Calculations on the strontium scandium oxide SrSc2O4 [Cmcm] with DD-r²SCANH with spin-orbit coupling yield an excess of the least direct gap over the band gap by DD-r2SCANH of 0.11 eV.
With DD-r²SCANH with spin-orbit coupling, we obtain for the bismuth scandium oxide BiScO4 [Cmmm] an excess of the least direct gap over the band gap by DD-r2SCANH of 0.00 eV.
With DD-r²SCANH with spin-orbit coupling, we obtain for keutschite (AgCu2AsS4) an excess of the least direct gap over the band gap by DD-r2SCANH of 0.00 eV.
Calculations on the mercury molybdenum oxide Hg2Mo2O7 [P-1] with DD-r²SCANH with spin-orbit coupling yield an excess of the least direct gap over the band gap by DD-r2SCANH of 0.00 eV.
Calculations on SiSeS [P21/c] with DD-r²SCANH with spin-orbit coupling yield an excess of the least direct gap over the band gap by DD-r2SCANH of 0.08 eV.
Calculations on hexagonal perovskite Ba5Ta4O15 with DD-r²SCANH with spin-orbit coupling yield an excess of the least direct gap over the band gap by DD-r2SCANH of 0.01 eV.
With DD-r²SCANH with spin-orbit coupling, we obtain for ZnIn3AsSe4 [P1] an excess of the least direct gap over the band gap by DD-r2SCANH of 0.00 eV.
With DD-r²SCANH with spin-orbit coupling, we obtain for the bismuth vanadium oxide BiVO4 [Pbcn] an excess of the least direct gap over the band gap by DD-r2SCANH of 0.00 eV.